Simulation summary

crystal, symmetry, case, functional, remark, result
calcium gallium aluminum sulfide CaGaAlS4, C2/c, "Co_Ga defect, 1 in 6", PBEsol+SOC, -, net magnetic moment of the simulation cell (spin only) 3.996 Bohr magnetons; highest spin magnetic moment among all atomic sites 2.369 Bohr magnetons; maximum absolute local orbital moment 0.088 Bohr magnetons
lanthanum iron aluminum oxide La2FeAlO6, R-3, "La_Fe^{0} defect, 40-atom cell", PBEsol, not the ground state, net magnetic moment of the simulation cell (spin only) 15 Bohr magnetons; highest spin magnetic moment among all atomic sites 3.851 Bohr magnetons